Compound	Case	Theory	Remark	Lower limit of the imaginary vibrational frequency at the transition state [cm⁻¹]
hydroxylated α-cristobalite SiO₂(101) surface with a single-silanol density of 4.9 OH/nm²	etch step (*O)2SiF2 + HCl(g) + H2O(g) → (*O)SiClF2 + *OH + H2O(g) (HCl breaking the Si-O back bond, with H2O as the proton's relay; once the site has reacted with 1 HF), 1.63 nm² supercell	r2SCAN+rVV10	the saddle covers only a later part of the step; the saddle covers only part of the step	79